First-principles data

tetragonal Nb₅Ge₃ | PET-MAD (a learned potential that was trained on r²SCAN), at its own relaxed structure and not DFT's | volume per atom 16.7 A^3/atom